We ran r2SCAN+D3(BJ) on nitrogen substituting for sulfur (site 2 of 3) in Ga$_{8}$Te$_{5}$S$_{3}$ in P3m1 (1 in 9) and found that its cell length a is 3.877 Å, its cell length c is 32.27 Å, its ⟨d⟩ from the doped site to its 3 NNs is 1.966 Å and its volume change per atom is -2.714 %.

When Se substituting for P (next to 2 Ga and 2 In) in InGa2Al2P5 in I-4m2 (20% Se) is calculated with DFT (r2SCAN), the cell length a is 3.933 Å, the cell length c is 28.95 Å, the ⟨d⟩ from the doped site to its 4 NNs is 2.649 Å and the volume change per atom is 4.579 %.

When TaMo$_{2}$CrN$_{2}$ in P4mm is calculated with DFT-PBEsol, the cell length a is 3.028 Å and the cell length c is 7.568 Å.

We ran DFT (r2SCAN) on Rb substituting for Cs in Cs2RuCl6 in Fm-3m (1 in 8) and found that its cell length a is 10.28 Å, its ⟨d⟩ from the doped site to its 12 NNs is 3.606 Å and its volume change per atom is -0.219 %.